{"formula": "near-interface Ga vacancy, SiO2 on the polar faces of Al0.25Ga0.75N", "case": "d = 3.9 Å from interface 2 into Al0.25Ga0.75N, (000-1) N-face of Al0.25Ga0.75N abutting SiO2, NN: 4 N", "xc": "HISS", "remark": "one site in one model; the defect moves or rebonds away from this site; the same calculation in HSE06 missed its lab check", "ε(+2/0) − E_VBM, Al0.25Ga0.75N [eV]": 1.63}
{"formula": "MgZnO2 (Pmc21) with Nb on 12.5% of the Mg sites (2.6×10²¹ cm⁻³)", "case": "ordered alloy, periodic array of neutral dopants, at the undoped r2SCAN lattice, no spin-orbit coupling", "xc": "TASK on r2SCAN geometries", "remark": "not checked against measurements", "electron Fermi energy (EF − Ec) from the unperturbed host band structure at the same carrier concentration [eV]": 1.484, "DOS at the Fermi level in the rigid-band approximation (undoped host, same electron density) [per eV per cm³]": 3.4e+21}
{"formula": "Pd occupying a single Si vacancy 1.4 Å below the MnP-type RhSi(011) surface with Si termination", "case": "c > a > b cell setting, Pd does not stay on the site when relaxed", "xc": "RPBE on rescaled rev-vdW-DF2 geometries", "remark": "the same calculation in rev-vdW-DF2 missed its lab check on pure metals", "Pd-for-Si substitution energy vs. solid palladium and silicon [eV]": 2.19, "energy change on moving the impurity to this site from an equivalent site 4.2 Å below the surface [eV]": -0.75}
{"formula": "reaction Al(N(CH3)2)3* → Al(N(CH3)2)2* + N(CH3)2* on Al/Ni-terminated NiAl(110) precovered with 3.0 (EtCp) per nm²", "case": "A = 1.64 nm²", "xc": "optB88-vdW//rev-vdW-DF2", "remark": "the same calculation in rev-vdW-DF2 missed its lab check on clean surfaces' barriers; the layer rearranges into a higher form than its reference, and a lower one may exist; it binds differently on the clean surface", "ΔETS relative to the clean surface (gas-phase reference for both) [eV]": 3.00}